Simulation summary

Crystal, Symmetry, Case, Method, Remark, Substitution energy E_sub [eV]
elpasolite Cs2LiYCl6, -, "Tl_Cs, 1 in 8", MACE-MPA-0+D3(BJ) (machine-learned potential), -, 2.4
rutile SnO2, P42/mnm, "F substituting for O, under +2% of biaxial strain in the (001) plane, 1 in 16", DFT-LDA, doubtful: it includes the strain energy of another functional's geometry, -0.4
cubic Ni2SiO4, Fd-3m, "Ge_Si, 1 in 4", GGA-PBEsol, -, 3.0
Ga3Al3As3SbP2, P31m, "Zn substituting for Ga, 1 in 9", PET-MAD-S 1.6 (machine-learned potential), -, 0.5
ilmenite-type MgGeO3, R-3, "Ga_Mg, 1 in 8", r²SCAN, -, 4.9
tetragonal RuPd2NiGe2 (ruthenium palladium nickel germanide), P-4m2, "Fe_Ru, 1 in 4", r²SCAN, doubtful: it includes the strain energy of another functional's geometry, -0.1
monoclinic CuCrBr4 (copper chromium bromide), P2/m, "Te_Br (next to 1 Cr and 2 Cu), 1 in 16", rVV10, -, 1.4
hexagonal Ga2AlP3 (gallium aluminum phosphide), P63mc, "Si_P (next to 3 Al and 1 Ga), 1 in 18", GGA-PBEsol, -, 2.3
Ga5AlN6, P3m1, "Cd substituting for Ga (site 5 of 5), 1 in 20", r²SCAN, -, 4.1
trigonal WMoSeTe3, P3m1, "Br_Te (site 1 of 3), 1 in 12", DFT-LDA, doubtful: it includes the strain energy of another functional's geometry, -0.1
Hg3Zn3S5Se, P3m1, "B substituting for Zn (site 3 of 3), 1 in 9", GGA-PBEsol, -, 2.9
Na4HgP2, R-3m, "As substituting for P, 1 in 8", WC, doubtful: it includes the strain energy of another functional's geometry, -0.1
wurtzite GaN, -, "B_Ga, 1 in 18", GGA-PBEsol, -, 0.2
SnZnSeTe, P3m1, "Cu substituting for Sn (3-fold site), 1 in 8", rev-vdW-DF2, -, 1.1
tetragonal intermetallic Ti4Nb3Al9, P4/mmm, "vanadium-for-Ti substitution (site 3 of 3), 1 in 8", PET-MAD-S 1.6 (machine-learned potential), -, 0.7
half-Heusler TaRuSb, -, "Mn_Ru, 1 in 8", MACE-MPA-0 (machine-learned potential), -, 1.1